Simulation summary

compound & case & functional & remark & quadrupole coupling C_Q of ¹⁷O [MHz] & field-gradient asymmetry η \\
\hline
amorphous InGaZnO4 of low density (5.53 g/cm³) & O atom (bonded to 1 Ga and 2 Zn; 2.93 Å from the defect) at interstitial H (charge -1; as H on metal; nearest metals Zn at 1.7 Å, In at 1.9 Å, Ga at 3.1 Å, Ga at 3.4 Å and Zn at 3.4 Å) & DFT-r2SCAN & such values missed their lab check; a learned potential made the glass; usually not the lowest form at this charge & 4.48 & 0.24 \\